[r2SCAN meta-GGA] Ba3Ga2NbO9 in P-3m1: n(Nb 4d) per atom summed over filled states = 2.6, centre of gravity of the occupied Nb 4d states with respect to the Fermi energy = -3.42 eV, n(O 2p) per atom summed over filled states = 5.0, centre of gravity of the occupied O 2p states with respect to the Fermi energy = -1.87 eV
[r2SCAN meta-GGA] Ca2Ir4AlGe3 in P-4m2, 193Ir Mössbauer spectrum: mean isomer shift δ with respect to metallic iridium = 0.37 mm/s